Computed values

formula  symmetry  case  method  remark  result
Si4CGe3  Amm2  neutral H interstitial, 32-atom cell  LDA  doubtful: the average over energy may be far from the value at the Fermi level itself, and can even change the other way  density of states within about 0.4 eV of the Fermi energy 0.141 states/eV per atom
BaSrMn2O6  P63/mmc  neutral vacant Mn site, 40-atom cell  PBEsol  not the ground state  average nearest-neighbor outward relaxation at the defect site 0.137 Å; displacement d_max of the most displaced host atom 0.338 Å
Ga2GeSiO7(0 1 0) surface  Cm  12.2 Å film  PBE+D3(BJ)  -  computed bandgap energy 2.0 eV
TiNbC  P3m1  -  PBE  -  density of states within about 0.2 eV of the Fermi energy 1.018 states/eV per atom; Fermi-surface average of vF 2.501 10⁵ m/s